According to GGA-PBE, Pd3CuSn4 (space group P-3m1) has a density of states within about 0.2 eV of the Fermi energy of 0.393 states/eV per atom. At the GGA-PBE level, the (100) surface of Hg5S2Se2Te (space group Imm2) (8.7 Å film) shows an electron affinity of 4.6 eV. At the PBE+D3 level, a P atom occupying a C lattice site in GeSiCSn (space group R3m) (1 of 7 replaced) (remark: doubtful: it includes the strain energy of another functional's geometry) shows an energy of substitution of -1.0 eV. At the PET-OMAD-S (machine-learned potential) level, CuGa2SiN4 (space group P-6m2) shows a formation enthalpy of -0.3 eV/atom. At the MACE-MPA-0 (machine-learned potential) level, a (11-20)-oriented CoPtNi surface (space group P3m1) (t_film = 5.2 Å) shows a surface energy γ of 2.0 J m⁻². At the rev-vdW-DF2 level, an ultrathin sheet of InBr (space group Cmcm) (2-layer slab) shows a directionally averaged hole effective mass (harmonic mean) of 0.237 m_0. According to LDA (VWN), a (0 0 1)-oriented MnCu5 surface (space group P2/m) (t_film = 6.3 Å) (remark: doubtful: it includes the strain energy of another functional's geometry) has a surface energy γ of 1.7 J m⁻². According to rigid-ion Morse (force field), the (001) surface of ZrGeO4 (space group I41/a) (8.0 Å film) has a surface energy γ of 1.5 J m⁻².